DFT results

Sn5Se7 (space group C2/m, no. 12), (101) slab by DFT (r2SCAN) => surface energy σ 0.19 J m-2
orthorhombic dicalcium silicide, (100) slab by r²SCAN+rVV10 => surface energy σ 0.85 J m-2
Ga3AlSb4 (space group P-43m), (210) surface by DFT (r2SCAN) => surface energy σ 0.74 J m-2
Zr2Ni6Cu (space group C2/m, no. 12), (111) slab, spin-paired calculation by DFT (r2SCAN) => surface energy σ 2.40 J m-2
AgZn2InSe4 (space group I-42m), (110) surface by DFT (r2SCAN) => surface energy σ 0.38 J m-2
lanthanum aluminum germanide (LaAlGe) (space group I41md, no. 109), (112) slab by DFT (r2SCAN) => surface energy σ 0.93 J m-2
Ca (space group Im-3m), (110) surface by DFT (r2SCAN) => surface energy σ 0.50 J m-2
CsBeCl3 (space group R3m), (01-12) surface by r²SCAN+rVV10 (remark: may be polar) => surface energy σ 0.31 J m-2
AcVO4 (space group P21/c, no. 14), (130) slab by r²SCAN+rVV10 => surface energy σ 0.83 J m-2
Tl6IO12 (space group R-3), (0001) surface by DFT (r2SCAN) => surface energy σ 0.49 J m-2
Sr6YSc(BO3)6 (space group R-3, no. 148), (3-2-12) slab by DFT (r2SCAN) => surface energy σ 0.93 J m-2
NaInP2Se6 (space group Fdd2, no. 43), (110) slab by DFT (r2SCAN) => surface energy σ 0.23 J m-2